Simulation summary

## SnZn₄Se₅ (tin zinc selenide) in I4̄m2, No. 119
optB88-vdW results
harmonic average of the effective mass of holes over crystal directions: 0.977 m0

## BaBi₂HfO₆ (barium bismuth hafnium oxide) in R3, No. 146
DFT (PBEsol) results
remark: doubtful
harmonic average of the effective mass of holes over crystal directions: 1.766 m0

## Al1 O3 Si1 in P3̄1m, No. 162, +1% equibiaxial strain in (0001)
DFT (PBEsol) results
harmonic average of the effective mass of holes over crystal directions: 0.817 m0
E_strain: 2.516 meV atom⁻¹
half-trace of the in-plane stress tensor (compression negative): 3.967 GPa

## LaLuTa2N4O2 in Fmm2
vdW-DF-cx results
harmonic average of the effective mass of holes over crystal directions: 0.423 m0

## WMoO₆ (tungsten molybdenum oxide) in P3m1, No. 156
DFT (PBEsol) results
harmonic average of the effective mass of holes over crystal directions: 1.921 m0

## C₂₄H₁₆ in P2₁, No. 4, 2 GPa
rVV10 results
remark: doubtful
harmonic average of the effective mass of holes over crystal directions: 2.259 m0

## As1 Ga1 O2 S1 in P4mm, No. 99
PBEsol+D3(BJ) results
harmonic average of the effective mass of holes over crystal directions: 0.554 m0

## NaLiZnS₂ (sodium lithium zinc sulfide) in P3m1, No. 156
rSCAN results
harmonic average of the effective mass of holes over crystal directions: 0.792 m0

## Cd₆TiO₈ (cadmium titanium oxide) in Fm3̄m, No. 225, 2 GPa
r2SCAN meta-GGA results
harmonic average of the effective mass of holes over crystal directions: 0.872 m0

## α-nickel(II) molybdate, +0.8% equibiaxial strain in (100)
HSE06 hybrid DFT results
remark: doubtful
harmonic average of the effective mass of holes over crystal directions: 1.755 m0

## CsNa₂VSe₄ (cesium sodium vanadium selenide) in I4̄2m, No. 121
DFT-LDA results
harmonic average of the effective mass of holes over crystal directions: 1.065 m0

## YAlCO in R-3m, -1.6% uniaxial strain along [11-20]
vdW-DF-C09 results
harmonic average of the effective mass of holes over crystal directions: 0.422 m0

## Al7 As4 Sb3 in R3, No. 146, under uniaxial strain of +2.4% in the [0001] direction
DFT-LDA results
harmonic average of the effective mass of holes over crystal directions: 0.199 m0

## In₂Ga₃Al₂P₇ (indium gallium aluminum phosphide) in R3m, No. 160, under uniaxial strain of +0.75% in the [11̄00] direction
r2SCAN meta-GGA results
harmonic average of the effective mass of holes over crystal directions: 0.328 m0
E_strain: 0.461 meV atom⁻¹
uniaxial stress (+ tensile, − compressive): 0.932 GPa

## C₂H₈ClN in C2/m, No. 12
r2SCAN+D3(BJ) results
harmonic average of the effective mass of holes over crystal directions: 2.067 m0

## Al3 O14 Sb1 Si2 Sr3 in P321, No. 150
DFT-LDA results
remark: doubtful
harmonic average of the effective mass of holes over crystal directions: 4.661 m0